Relaxed structures from a DFT study of Cr at the coincidence interface of Ru(0001) with N-terminated TiN(111)

They can include metastable forms and reference structures, such as a clean host or a free molecule. Learned potentials proposed many of the starting structures, and made any amorphous part.

A periodic cell (CrN52Ru95Ti39, net moment 1.7 μB), relaxed in r2SCAN with the first 42 atoms held:
187
Lattice="10.8172 0 0 -5.4086 9.368 0 0 0 21.232" pbc="T T T"
Ti 9.142 0.447 17.533
Ti 2.053 4.12 17.533
Ti -0.006 6.266 17.526
Ti 2.904 6.96 17.526
Ti -2.039 8.423 17.533
Ti 0.849 9.133 17.526
Ti 4.146 1.973 17.613
Ti 7.047 2.635 17.568
Ti -0.863 3.334 17.613
Ti 4.995 4.84 17.568
Ti -2.886 5.515 17.568
Ti 5.872 7.684 17.613
Ti 1.249 1.207 17.658
N 6.658 4.33 18.434
N 5.812 1.442 18.498
N 8.687 2.13 18.496
N 3.737 3.673 18.496
N -1.236 5.042 18.498
N 4.58 6.506 18.498
N -3.269 7.188 18.496
N 1.652 5.78 18.646
N -0.401 7.94 18.646
N 2.496 8.638 18.646
N 2.963 0.699 18.653
N 0.832 2.946 18.653
N 5.36 9.345 18.653
Ru 1.287 4.35 20.306
Ru -1.457 8.971 20.306
Ru 3.917 9.037 20.306
Ru 2.669 1.918 20.371
Ru 5.381 1.933 20.412
Ru 8.085 2.048 20.424
Ru -0.076 2.082 20.371
Ru 3.967 4.235 20.424
Ru 6.658 4.33 20.426
Ru -1.445 4.423 20.412
Ru 2.571 6.641 20.393
Ru 5.22 6.634 20.412
Ru -2.897 6.708 20.424
Ru -0.116 6.714 20.393
Ru -4.254 8.991 20.371
Ru 1.291 9.004 20.393
Ru -0.105 0.443 1.211
Ru 2.597 0.425 1.21
Ru 5.297 0.421 1.224
Ru 8.016 0.436 1.213
Ru -1.438 2.781 1.247
Ru 1.261 2.774 1.21
Ru 3.953 2.758 1.241
Ru -0.085 5.113 1.224
Ru 2.603 5.112 1.215
Ru -4.172 7.469 1.242
Ru -1.458 7.462 1.213
Ru 1.251 7.458 1.21
Ru 3.951 7.476 1.225
Ru 6.665 2.781 1.252
Ru -2.812 5.118 1.252
Ru 5.311 5.111 1.253
Ru -0.1 6.686 3.343
Ru 2.607 6.682 3.346
Ru -1.452 9.02 3.343
Ru 1.257 9.027 3.343
Ru -0.094 2.005 3.363
Ru 2.609 1.994 3.358
Ru 5.319 1.994 3.36
Ru 8.018 2.005 3.36
Ru 1.26 4.344 3.352
Ru 3.962 4.339 3.36
Ru 6.665 4.343 3.372
Ru -1.448 4.352 3.362
Ru -2.807 6.683 3.357
Ru 5.301 6.68 3.363
Ru -4.16 9.025 3.358
Ru 3.953 9.033 3.351
Ru -0.094 0.44 5.498
Ru 8.018 0.447 5.514
Ru 2.611 0.453 5.499
Ru 5.312 0.452 5.521
Ru -1.45 2.786 5.516
Ru 1.253 2.792 5.497
Ru 3.957 2.794 5.499
Ru 6.659 2.799 5.504
Ru -2.8 5.125 5.51
Ru -0.091 5.13 5.52
Ru 2.609 5.136 5.52
Ru 5.323 5.138 5.516
Ru -4.146 7.476 5.502
Ru -1.443 7.473 5.514
Ru 1.258 7.476 5.513
Ru 3.966 7.48 5.528
Ru -0.102 2.012 7.613
Ru 2.609 2.018 7.606
Ru 1.263 4.35 7.628
Ru 3.989 4.371 7.638
Ru -2.793 6.667 7.641
Ru -0.08 6.697 7.646
Ru -4.141 9.042 7.606
Ru -1.452 9.037 7.616
Ru 3.962 9.059 7.636
Ru 5.321 2.029 7.652
Ru 8.001 2.036 7.652
Ru -1.451 4.348 7.661
Ru 6.678 4.353 7.688
Ru 2.613 6.712 7.651
Ru 5.323 6.694 7.659
Ru 1.259 9.038 7.653
Ru -0.054 0.398 9.665
Ru 8.01 0.42 9.717
Ru 2.638 0.503 9.659
Ru 5.308 0.498 9.694
Ru 1.206 2.79 9.663
Ru 3.897 2.884 9.683
Ru -0.083 5.127 9.717
Ru 2.575 5.173 9.688
Ru -4.037 7.494 9.687
Ru -1.384 7.501 9.687
Ru 1.263 7.489 9.72
Ru 3.993 7.481 9.716
Cr -1.468 2.698 9.76
Ru 6.577 2.768 9.822
Ru -2.711 5.101 9.822
Ru 5.311 5.232 9.805
N 6.644 4.332 11.29
N 5.847 1.419 11.483
N 8.765 2.132 11.526
N -1.252 5.031 11.455
N 1.637 5.769 11.468
N 4.538 6.468 11.479
N -0.398 7.92 11.479
N 2.49 8.609 11.462
N 10.778 0.005 11.63
N 2.909 0.683 11.633
N 0.841 2.895 11.627
N 3.724 3.565 11.586
N -3.363 7.231 11.581
Ti 4.591 0.211 12.54
Ti 7.522 0.94 12.542
Ti -0.402 1.694 12.518
Ti 2.499 2.369 12.508
Ti 5.408 3.071 12.512
Ti 8.333 3.85 12.505
Ti 3.292 5.25 12.534
Ti 6.195 6.005 12.504
Ti -1.686 6.744 12.512
Ti -3.785 8.886 12.511
Ti 0.412 4.582 12.551
Ti 1.242 7.438 12.574
Ti 4.13 8.146 12.557
N 4.164 1.925 13.846
N 7.067 2.644 13.801
N -0.852 3.358 13.84
N 4.995 4.801 13.811
N -2.92 5.509 13.801
N -0.014 6.239 13.823
N 2.908 6.955 13.829
N 5.822 7.671 13.847
N 0.83 9.128 13.825
N 9.148 0.467 13.853
N 1.242 1.197 13.896
N 2.064 4.082 13.855
N -2.075 8.405 13.851
Ti 5.822 1.421 15.036
Ti 8.723 2.154 15.036
Ti 3.741 3.614 15.04
Ti 6.654 4.319 15.005
Ti -1.239 5.047 15.033
Ti 1.664 5.787 15.041
Ti 4.558 6.494 15.039
Ti -3.322 7.194 15.033
Ti -0.4 7.906 15.037
Ti 2.469 8.635 15.043
Ti 2.916 0.724 15.071
Ti 0.817 2.885 15.073
Ti 5.401 9.357 15.075
N 7.492 0.956 16.24
N 5.403 3.12 16.212
N 8.321 3.842 16.211
N 3.319 5.283 16.241
N 6.239 6.009 16.211
N -1.665 6.733 16.237
N 4.577 0.24 16.252
N -0.406 1.681 16.285
N 2.486 2.392 16.284
N 0.412 4.567 16.254
N 1.245 7.447 16.264
N 4.157 8.166 16.257
N -3.749 8.899 16.282

A periodic cell (CrN52Ru95Ti39, net moment 1.6 μB), relaxed in r2SCAN with the first 42 atoms held:
187
Lattice="10.8172 0 0 -5.4086 9.368 0 0 0 21.232" pbc="T T T"
Ti 9.142 0.447 17.533
Ti 2.053 4.12 17.533
Ti -0.006 6.266 17.526
Ti 2.904 6.96 17.526
Ti -2.039 8.423 17.533
Ti 0.849 9.133 17.526
Ti 4.146 1.973 17.613
Ti 7.047 2.635 17.568
Ti -0.863 3.334 17.613
Ti 4.995 4.84 17.568
Ti -2.886 5.515 17.568
Ti 5.872 7.684 17.613
Ti 1.249 1.207 17.658
N 6.658 4.33 18.434
N 5.812 1.442 18.498
N 8.687 2.13 18.496
N 3.737 3.673 18.496
N -1.236 5.042 18.498
N 4.58 6.506 18.498
N -3.269 7.188 18.496
N 1.652 5.78 18.646
N -0.401 7.94 18.646
N 2.496 8.638 18.646
N 2.963 0.699 18.653
N 0.832 2.946 18.653
N 5.36 9.345 18.653
Ru 1.287 4.35 20.306
Ru -1.457 8.971 20.306
Ru 3.917 9.037 20.306
Ru 2.669 1.918 20.371
Ru 5.381 1.933 20.412
Ru 8.085 2.048 20.424
Ru -0.076 2.082 20.371
Ru 3.967 4.235 20.424
Ru 6.658 4.33 20.426
Ru -1.445 4.423 20.412
Ru 2.571 6.641 20.393
Ru 5.22 6.634 20.412
Ru -2.897 6.708 20.424
Ru -0.116 6.714 20.393
Ru -4.254 8.991 20.371
Ru 1.291 9.004 20.393
Ru -0.107 0.436 1.219
Ru 2.593 0.42 1.21
Ru 5.293 0.416 1.224
Ru 8.013 0.432 1.212
Ru -1.442 2.776 1.241
Ru 1.259 2.767 1.21
Ru 3.948 2.752 1.242
Ru -0.089 5.108 1.223
Ru 2.601 5.106 1.214
Ru -4.176 7.463 1.24
Ru -1.461 7.455 1.213
Ru 1.247 7.453 1.21
Ru 3.948 7.468 1.224
Ru 6.662 2.774 1.252
Ru -2.816 5.112 1.251
Ru 5.306 5.106 1.252
Ru 1.254 4.332 3.344
Ru -0.108 6.672 3.344
Ru 2.599 6.668 3.343
Ru -1.458 9.007 3.343
Ru 1.248 9.015 3.343
Ru 3.946 9.018 3.344
Ru -0.102 1.992 3.36
Ru 2.601 1.981 3.368
Ru 5.312 1.982 3.362
Ru 8.009 1.992 3.365
Ru -1.457 4.341 3.36
Ru 3.955 4.326 3.36
Ru 6.656 4.33 3.367
Ru -2.813 6.669 3.356
Ru 5.293 6.667 3.368
Ru -4.167 9.014 3.36
Ru -0.105 0.423 5.51
Ru 2.599 0.433 5.496
Ru 5.297 0.431 5.523
Ru 8.002 0.428 5.51
Ru -1.462 2.765 5.496
Ru 1.241 2.77 5.495
Ru 3.944 2.774 5.505
Ru 6.645 2.775 5.514
Ru -2.813 5.104 5.511
Ru -0.108 5.107 5.523
Ru 2.596 5.116 5.516
Ru 5.308 5.118 5.515
Ru -4.161 7.453 5.495
Ru -1.457 7.453 5.517
Ru 1.244 7.454 5.514
Ru 3.953 7.455 5.519
Ru -0.112 1.967 7.607
Ru 2.585 1.99 7.615
Ru 7.985 1.997 7.642
Ru 1.251 4.326 7.618
Ru 3.972 4.348 7.641
Ru -2.813 6.646 7.638
Ru -4.166 9.019 7.612
Ru -1.467 9.011 7.621
Ru 3.955 9.029 7.62
Ru 5.302 1.998 7.659
Ru -1.47 4.325 7.654
Ru 6.652 4.331 7.686
Ru -0.098 6.667 7.651
Ru 2.595 6.686 7.651
Ru 5.307 6.675 7.664
Ru 1.234 9.008 7.65
Cr -0.061 0.371 9.734
Ru 7.986 0.38 9.69
Ru 2.627 0.484 9.664
Ru 5.288 0.455 9.713
Ru -1.497 2.658 9.692
Ru 1.183 2.764 9.66
Ru 3.876 2.857 9.69
Ru -0.135 5.077 9.705
Ru 2.556 5.151 9.692
Ru -4.059 7.466 9.693
Ru -1.415 7.471 9.689
Ru 1.242 7.456 9.732
Ru 3.981 7.458 9.718
Ru 6.579 2.721 9.805
Ru -2.737 5.065 9.799
Ru 5.296 5.205 9.806
N 6.66 4.329 11.297
N 5.854 1.428 11.479
N -1.237 5.089 11.481
N 1.65 5.792 11.471
N 4.547 6.487 11.479
N -0.387 7.945 11.464
N 2.493 8.628 11.464
N 10.786 0.03 11.614
N 2.923 0.694 11.631
N 8.779 2.166 11.58
N 0.861 2.909 11.633
N 3.731 3.577 11.58
N -3.34 7.244 11.578
Ti 7.532 0.958 12.531
Ti -0.397 1.72 12.526
Ti 2.511 2.378 12.509
Ti 5.423 3.092 12.499
Ti 8.354 3.88 12.491
Ti 0.427 4.599 12.549
Ti 3.305 5.264 12.528
Ti 6.208 6.024 12.492
Ti -1.667 6.774 12.534
Ti 4.138 8.169 12.549
Ti -3.776 8.901 12.499
Ti 4.604 0.23 12.554
Ti 1.254 7.455 12.576
N 4.172 1.937 13.846
N 7.071 2.657 13.807
N -0.84 3.375 13.846
N 5.004 4.813 13.806
N -2.914 5.524 13.805
N -0.002 6.254 13.827
N 2.919 6.969 13.827
N 5.829 7.685 13.841
N 0.839 9.139 13.829
N 9.157 0.478 13.855
N 1.251 1.207 13.897
N 2.075 4.095 13.855
N -2.07 8.421 13.854
Ti 5.826 1.43 15.038
Ti 8.728 2.165 15.04
Ti 3.747 3.621 15.038
Ti 6.66 4.332 15.002
Ti -1.229 5.057 15.036
Ti 1.672 5.8 15.041
Ti 4.564 6.503 15.036
Ti -3.318 7.208 15.036
Ti -0.394 7.916 15.044
Ti 2.476 8.648 15.043
Ti 2.923 0.73 15.073
Ti 0.828 2.897 15.076
Ti -5.407 9.366 15.073
N 7.496 0.964 16.241
N 5.408 3.128 16.211
N 8.326 3.849 16.211
N 3.325 5.289 16.239
N 6.243 6.016 16.209
N -1.661 6.74 16.239
N 4.582 0.247 16.256
N -0.402 1.687 16.284
N 2.491 2.399 16.284
N 0.417 4.574 16.255
N 1.25 7.453 16.265
N 4.162 8.172 16.255
N -3.747 8.905 16.284

A periodic cell (CrN52Ru95Ti39, net moment 0.5 μB), relaxed in r2SCAN with the first 42 atoms held:
187
Lattice="10.8172 0 0 -5.4086 9.368 0 0 0 21.232" pbc="T T T"
Ti 9.142 0.447 17.533
Ti 2.053 4.12 17.533
Ti -0.006 6.266 17.526
Ti 2.904 6.96 17.526
Ti -2.039 8.423 17.533
Ti 0.849 9.133 17.526
Ti 4.146 1.973 17.613
Ti 7.047 2.635 17.568
Ti -0.863 3.334 17.613
Ti 4.995 4.84 17.568
Ti -2.886 5.515 17.568
Ti 5.872 7.684 17.613
Ti 1.249 1.207 17.658
N 6.658 4.33 18.434
N 5.812 1.442 18.498
N 8.687 2.13 18.496
N 3.737 3.673 18.496
N -1.236 5.042 18.498
N 4.58 6.506 18.498
N -3.269 7.188 18.496
N 1.652 5.78 18.646
N -0.401 7.94 18.646
N 2.496 8.638 18.646
N 2.963 0.699 18.653
N 0.832 2.946 18.653
N 5.36 9.345 18.653
Ru 1.287 4.35 20.306
Ru -1.457 8.971 20.306
Ru 3.917 9.037 20.306
Ru 2.669 1.918 20.371
Ru 5.381 1.933 20.412
Ru 8.085 2.048 20.424
Ru -0.076 2.082 20.371
Ru 3.967 4.235 20.424
Ru 6.658 4.33 20.426
Ru -1.445 4.423 20.412
Ru 2.571 6.641 20.393
Ru 5.22 6.634 20.412
Ru -2.897 6.708 20.424
Ru -0.116 6.714 20.393
Ru -4.254 8.991 20.371
Ru 1.291 9.004 20.393
Ru -0.108 0.438 1.209
Ru 2.593 0.42 1.21
Ru 5.293 0.415 1.222
Ru 8.012 0.431 1.212
Ru -1.442 2.777 1.242
Ru 1.258 2.768 1.21
Ru 3.95 2.753 1.241
Ru -0.088 5.108 1.222
Ru 2.6 5.107 1.212
Ru -4.175 7.463 1.242
Ru -1.461 7.456 1.212
Ru 1.247 7.453 1.209
Ru 3.947 7.469 1.222
Ru 6.66 2.777 1.252
Ru -2.817 5.112 1.251
Ru 5.308 5.105 1.252
Ru 1.253 4.331 3.343
Ru -0.108 6.673 3.341
Ru 2.599 6.67 3.341
Ru -1.459 9.009 3.342
Ru 1.249 9.016 3.341
Ru 3.947 9.019 3.342
Ru -0.102 1.992 3.359
Ru 2.601 1.983 3.359
Ru 5.31 1.984 3.355
Ru 8.01 1.994 3.354
Ru -1.457 4.339 3.355
Ru 3.955 4.326 3.355
Ru 6.656 4.331 3.378
Ru -2.816 6.671 3.354
Ru 5.295 6.669 3.355
Ru -4.168 9.015 3.358
Ru -0.105 0.424 5.499
Ru 2.599 0.434 5.499
Ru 5.299 0.431 5.52
Ru 8.001 0.424 5.513
Ru -1.462 2.765 5.499
Ru 1.238 2.771 5.499
Ru 3.945 2.775 5.498
Ru 6.645 2.783 5.516
Ru -2.819 5.101 5.516
Ru -0.109 5.112 5.519
Ru 2.594 5.119 5.513
Ru 5.314 5.114 5.515
Ru -4.16 7.456 5.498
Ru -1.454 7.454 5.513
Ru 1.244 7.455 5.512
Ru 3.95 7.456 5.519
Ru -0.114 1.983 7.61
Ru 2.593 1.997 7.61
Ru 5.295 2.005 7.645
Ru 7.987 2.003 7.629
Ru -1.472 4.319 7.642
Ru 1.246 4.328 7.618
Ru 3.968 4.34 7.629
Ru -2.817 6.652 7.627
Ru 5.314 6.67 7.644
Ru -4.157 9.014 7.61
Ru -1.465 9.014 7.619
Ru 3.948 9.02 7.62
Cr 6.651 4.332 7.686
Ru -0.098 6.671 7.655
Ru 2.591 6.686 7.655
Ru 1.235 9.006 7.656
Ru -0.077 0.376 9.661
Ru 7.998 0.374 9.692
Ru 2.625 0.481 9.66
Ru 5.295 0.473 9.711
Ru -1.512 2.668 9.688
Ru 1.184 2.772 9.661
Ru 6.592 2.768 9.737
Ru 3.884 2.866 9.686
Ru -2.789 5.059 9.727
Ru -0.153 5.085 9.708
Ru 2.547 5.146 9.69
Ru 5.322 5.167 9.736
Ru 3.987 7.438 9.712
Ru -4.053 7.462 9.687
Ru -1.415 7.477 9.691
Ru 1.239 7.454 9.749
N 6.659 4.328 11.328
N 5.847 1.411 11.49
N -1.219 5.089 11.495
N 1.659 5.795 11.477
N 4.539 6.494 11.491
N -0.385 7.934 11.469
N 2.486 8.632 11.472
N 10.786 0.024 11.633
N 2.918 0.69 11.633
N 8.77 2.17 11.583
N 0.866 2.91 11.635
N 3.734 3.581 11.584
N -3.338 7.24 11.579
Ti 7.522 0.958 12.541
Ti -0.394 1.719 12.511
Ti 2.517 2.377 12.511
Ti 5.431 3.086 12.471
Ti 8.355 3.89 12.467
Ti 0.435 4.601 12.549
Ti 3.31 5.27 12.538
Ti 6.201 6.019 12.469
Ti -1.665 6.765 12.542
Ti -3.778 8.896 12.51
Ti 4.599 0.222 12.552
Ti 1.252 7.454 12.583
Ti 4.131 8.171 12.551
N 4.171 1.934 13.849
N 7.068 2.656 13.808
N -0.838 3.374 13.849
N 5.005 4.814 13.807
N -2.912 5.522 13.806
N 0.001 6.251 13.834
N 2.918 6.971 13.834
N 5.828 7.683 13.847
N 0.835 9.137 13.834
N 9.155 0.481 13.859
N 1.251 1.208 13.898
N 2.078 4.093 13.86
N -2.072 8.417 13.859
Ti 5.82 1.428 15.041
Ti 8.731 2.165 15.04
Ti 3.748 3.618 15.04
Ti 6.66 4.33 14.995
Ti -1.226 5.055 15.04
Ti 1.673 5.797 15.045
Ti 4.567 6.508 15.04
Ti -3.319 7.208 15.04
Ti -0.395 7.916 15.047
Ti 2.475 8.647 15.047
Ti -0.002 0.002 15.075
Ti 2.92 0.725 15.075
Ti 0.832 2.895 15.076
N 7.496 0.966 16.24
N 5.409 3.127 16.21
N 8.326 3.849 16.21
N 3.327 5.288 16.239
N 6.243 6.015 16.21
N -1.663 6.737 16.24
N 4.58 0.247 16.257
N -0.403 1.689 16.285
N 2.493 2.398 16.285
N 0.418 4.572 16.256
N 1.25 7.453 16.268
N 4.161 8.172 16.257
N -3.749 8.904 16.285

A slab (CrN52Ru96Ti39, net moment 2.6 μB), relaxed in r2SCAN with the first 42 atoms held:
188
Lattice="10.8172 0 0 -5.4086 9.368 0 0 0 32.32" pbc="T T F"
Ti 9.144 0.447 12.426
Ti 2.055 4.119 12.426
Ti -0.004 6.265 12.419
Ti 2.906 6.959 12.419
Ti -2.037 8.423 12.426
Ti 0.85 9.132 12.419
Ti 4.148 1.972 12.506
Ti 7.049 2.635 12.461
Ti -0.861 3.333 12.506
Ti 4.997 4.84 12.461
Ti -2.885 5.514 12.461
Ti 5.874 7.683 12.506
Ti 1.251 1.207 12.551
N 6.66 4.33 13.327
N 5.814 1.442 13.391
N 8.689 2.129 13.389
N 3.739 3.672 13.389
N -1.234 5.041 13.391
N 4.582 6.506 13.391
N -3.267 7.187 13.389
N 2.965 0.698 13.546
N 0.834 2.946 13.546
N 1.654 5.78 13.539
N -0.399 7.939 13.539
N 2.498 8.637 13.539
N 5.362 9.345 13.546
Ru 1.289 4.349 15.199
Ru -1.455 8.971 15.199
Ru 3.919 9.037 15.199
Ru 2.671 1.917 15.264
Ru 5.382 1.933 15.306
Ru 8.087 2.047 15.318
Ru -0.074 2.081 15.264
Ru 3.969 4.234 15.318
Ru 6.66 4.33 15.319
Ru -1.444 4.422 15.306
Ru 2.573 6.64 15.287
Ru 5.222 6.634 15.306
Ru -2.895 6.707 15.318
Ru -0.114 6.713 15.287
Ru -4.252 8.99 15.264
Ru 1.293 9.004 15.287
Cr 1.251 1.207 5.5
N 0.094 0.093 6.425
N 2.794 0.763 6.425
N 0.864 2.765 6.425
N 5.796 1.438 6.483
N 8.747 2.157 6.536
N 3.734 3.608 6.535
N 6.659 4.33 6.484
N -1.222 5.027 6.483
N 1.66 5.752 6.476
N 4.588 6.524 6.483
N -3.32 7.224 6.535
N -0.426 7.949 6.477
N 2.519 8.656 6.477
Ti 1.251 7.452 7.236
Ti 4.553 0.243 7.252
Ti 7.455 0.954 7.263
Ti 5.425 3.131 7.271
Ti 8.314 3.86 7.271
Ti 0.434 4.549 7.252
Ti 3.339 5.328 7.263
Ti 6.239 5.997 7.271
Ti -1.633 6.706 7.263
Ti 4.174 8.197 7.252
Ti -0.528 1.719 7.484
Ti 2.584 2.492 7.484
Ti -3.711 8.778 7.484
N 0.002 6.244 8.734
N 2.922 6.975 8.735
N 0.829 9.138 8.735
N 9.17 0.481 8.761
N 4.144 1.92 8.764
N 7.062 2.651 8.772
N -0.814 3.356 8.764
N 2.071 4.08 8.761
N 5.005 4.821 8.772
N -2.905 5.517 8.772
N 5.831 7.713 8.764
N -2.08 8.429 8.761
N 1.251 1.207 8.869
Ti 5.787 1.444 9.917
Ti 6.659 4.33 9.897
Ti -1.222 5.018 9.916
Ti 1.692 5.781 9.896
Ti 4.596 6.528 9.917
Ti -0.417 7.906 9.896
Ti 2.477 8.67 9.896
Ti 0.019 0.013 9.997
Ti 2.9 0.738 9.997
Ti 8.715 2.155 9.955
Ti 0.832 2.87 9.997
Ti 3.748 3.637 9.955
Ti -3.302 7.198 9.955
N 4.584 0.236 11.139
N 7.484 0.955 11.127
N 5.412 3.125 11.112
N 8.326 3.852 11.112
N 0.425 4.579 11.139
N 3.325 5.304 11.127
N 6.24 6.013 11.112
N -1.647 6.731 11.126
N 1.251 7.452 11.125
N 4.152 8.174 11.139
N -0.413 1.691 11.191
N 2.502 2.406 11.191
N -3.745 8.892 11.192
Ru -0.106 0.438 17.336
Ru 2.594 0.418 17.336
Ru 5.295 0.414 17.346
Ru 8.016 0.43 17.336
Ru 1.261 2.765 17.336
Ru -0.085 5.107 17.346
Ru 2.602 5.104 17.336
Ru -1.46 7.456 17.336
Ru 1.25 7.452 17.333
Ru 3.948 7.469 17.347
Ru 3.951 2.75 17.364
Ru -1.437 2.775 17.364
Ru 6.664 2.775 17.373
Ru -2.815 5.112 17.374
Ru 5.309 5.102 17.373
Ru -4.174 7.464 17.364
Ru -0.097 1.991 19.491
Ru 2.603 1.98 19.491
Ru 5.313 1.983 19.484
Ru 8.015 1.993 19.484
Ru -1.454 4.337 19.484
Ru 1.256 4.326 19.472
Ru 3.958 4.322 19.485
Ru 6.659 4.329 19.495
Ru -2.814 6.672 19.485
Ru -0.105 6.671 19.466
Ru 2.603 6.668 19.466
Ru 5.3 6.667 19.484
Ru -4.165 9.015 19.491
Ru -1.46 9.009 19.472
Ru 1.252 9.015 19.466
Ru 3.953 9.02 19.471
Ru -0.105 0.426 21.64
Ru 2.602 0.426 21.64
Ru 5.306 0.424 21.637
Ru 8.01 0.423 21.632
Ru -1.453 2.769 21.634
Ru 1.249 2.771 21.64
Ru 3.952 2.767 21.634
Ru 6.658 2.767 21.639
Ru -2.806 5.113 21.639
Ru -0.101 5.113 21.637
Ru 2.598 5.112 21.632
Ru 5.303 5.111 21.638
Ru -4.161 7.455 21.634
Ru -1.452 7.455 21.633
Ru 1.249 7.453 21.626
Ru 3.95 7.454 21.636
Ru -0.104 1.987 23.771
Ru 2.599 1.988 23.77
Ru 5.303 1.988 23.768
Ru 8.009 1.987 23.768
Ru -1.456 4.33 23.768
Ru 1.247 4.33 23.766
Ru 3.951 4.329 23.768
Ru 6.656 4.33 23.77
Ru -2.809 6.673 23.768
Ru -0.104 6.673 23.767
Ru 2.599 6.671 23.767
Ru 5.304 6.672 23.768
Ru -4.161 9.014 23.771
Ru -1.457 9.014 23.766
Ru 1.248 9.013 23.767
Ru 3.951 9.014 23.766
Ru -0.103 0.426 25.817
Ru 2.6 0.428 25.816
Ru 5.307 0.425 25.814
Ru 8.009 0.425 25.814
Ru -1.455 2.769 25.813
Ru 1.247 2.768 25.816
Ru 3.953 2.767 25.813
Ru 6.657 2.767 25.812
Ru -2.807 5.112 25.812
Ru -0.103 5.114 25.814
Ru 2.599 5.112 25.814
Ru 5.303 5.111 25.812
Ru -4.161 7.453 25.813
Ru -1.455 7.454 25.814
Ru 1.248 7.452 25.811
Ru 3.949 7.452 25.814
